WIrO4 (Cmmm), (010) surface, 13.5 Å film; GGA-PBE; surface energy 0.8 J/m2
AlCuIn (F-43m), (110) face, t<sub>film</sub> = 10.8 Å; LDA (remark: doubtful: it includes the strain energy of another functional's geometry); surface energy 1.2 J/m2
Pb2STe (P3m1), (11-20) surface, 8.6 Å film; GGA-PBEsol; surface energy 0.3 J/m2
AsGa<sub>5</sub>NP<sub>3</sub> (Imm2), (100) face, t<sub>film</sub> = 5.6 Å; GGA-PBEsol; surface energy 0.9 J/m2
trigonal tellurium, (0001) face, t<sub>film</sub> = 17.9 Å; r2SCAN+rVV10 (remark: doubtful: it includes the strain energy of another functional's geometry); surface energy 0.6 J/m2
FeLiP (P4/nmm), (100) face, t<sub>film</sub> = 3.6 Å; rSCAN (remark: doubtful: it includes the strain energy of another functional's geometry); surface energy 1.7 J/m2
C<sub>2</sub>HfSi (R3m), (11-20) face, t<sub>film</sub> = 9.9 Å; GGA-PBEsol (remark: doubtful: the cell, or its vacuum, may be too small for this result); surface energy 1.5 J/m2
stishovite (silica) (P4<sub>2</sub>/mnm), (110) face, t<sub>film</sub> = 8.9 Å; GGA-PBE (remark: doubtful: it includes the strain energy of another functional's geometry); surface energy 1.3 J/m2; vs experiment: SiO2 (amorphous): mean surface energy = 0.26 J/m² (296 K, total surface energy (enthalpy), heat of solution)
C<sub>5</sub>NTi<sub>6</sub> (C2/m), (010) face, t<sub>film</sub> = 13.5 Å; PET-OMAD-S (machine-learned potential); surface energy 4.0 J/m2
α-quartz germania (P3<sub>2</sub>21), (0001) face, t<sub>film</sub> = 19.0 Å; r²SCAN; surface energy 0.8 J/m2
AuInSeTe (R3m), (11-20) surface, 9.1 Å film; rev-vdW-DF2 (remark: doubtful: it includes the strain energy of another functional's geometry); surface energy 0.2 J/m2
ordered Ge<sub>0.5</sub>Si<sub>0.5</sub>O<sub>2</sub> (Pmn2<sub>1</sub>), (100) face, t<sub>film</sub> = 7.0 Å; revPBE+D3(BJ) (remark: doubtful: it includes the strain energy of another functional's geometry); surface energy 2.7 J/m2
Mo<sub>2</sub>Si<sub>6</sub>W (C222), (001) face, t<sub>film</sub> = 13.2 Å; MACE-MPA-0 (machine-learned potential); surface energy 2.0 J/m2
ordered Mg<sub>0.25</sub>Zn<sub>0.75</sub>O (Cm), (010) face, t<sub>film</sub> = 6.5 Å; GGA-PBEsol; surface energy 1.1 J/m2
B-tantala, (001) face, t<sub>film</sub> = 8.0 Å; SCAN (remark: doubtful: it includes the strain energy of another functional's geometry); surface energy 1.7 J/m2
wurtzite cadmium telluride, (10-10) face, t<sub>film</sub> = 12.1 Å; GGA-PBEsol (remark: doubtful: it includes the strain energy of another functional's geometry); surface energy 0.2 J/m2